Computed values

ScMg6Y (P4/mmm) | LDA | mean atomic volume: 23 Å³ per atom
Ga2B2As3Sb (Cm) | PET-OMAD-S (machine-learned potential) | mean atomic volume: 19 Å³ per atom
Y3PtGa3Si2 (P-62m) | HSEsol | calculated VBM–CBM gap: 0.0 eV
BaPd2Sn2 (C2/m) | r²SCAN+SOC | mean atomic volume: 25 Å³ per atom
Rb2Pd3Se4 (Fmmm) | r²SCAN+D3(BJ) | mean atomic volume: 26 Å³ per atom
La4Ag3Zn (P4/mmm), pressurized to 8 GPa | rev-vdW-DF2 | mean atomic volume: 24 Å³ per atom
Eu2Pd3 (Immm) | r²SCAN | lowest optical-branch frequency at the BZ center (negative for an imaginary mode): 62.12 1/cm
ZrGaAl (Pmma) | HSE06 | mean atomic volume: 18 Å³ per atom